Simulation summary

We ran LAK on Sn2Si3Ge3 (Pm) (remark: doubtful) and found that its mean electron effective mass is 0.24 electron masses.

When ordered Mg₀.₅Cd₀.₂₅Zn₀.₂₅Se₀.₇₅S₀.₂₅ (Cm, #8) is calculated with r²SCAN, the mean electron effective mass is 0.18 electron masses.

When RbLi₂Bi (Pmmn, #59) is calculated with r²SCAN, the mean electron effective mass is 0.16 electron masses.

When GaAl3As3Sb (R3m) is calculated with r²SCAN, the mean electron effective mass is 0.15 electron masses.

We ran r²SCAN on LiBeP (P63/mmc) and found that its mean electron effective mass is 0.31 electron masses.

When ordered Ba₀.₅Ca₀.₅AgAs₀.₅P₀.₅ (C2/m, #12) is calculated with HISS+SOC (remark: doubtful), the mean electron effective mass is 0.58 electron masses.

When Au₃Al₂GaSe₆ (C2/m, #12) is calculated with rMS-RPBEl, the mean electron effective mass is 0.14 electron masses.

When ordered K₀.₇₅Rb₀.₂₅F (Cmmm, #65) is calculated with GGA-PBEsol, the mean electron effective mass is 0.52 electron masses.

We ran r²SCAN on NbRuAs (F4̄3m, #216) and found that its mean electron effective mass is 0.30 electron masses.

We ran TASK on GaBiIn2S6 (Cm) (remark: doubtful) and found that its mean electron effective mass is 0.68 electron masses.

When LaScIn₂O₆ (R3̄, #148) is calculated with HSE, the mean electron effective mass is 0.41 electron masses.

When ZnSiO3 (P-1) is calculated with BEEF-vdW, the mean electron effective mass is 0.43 electron masses.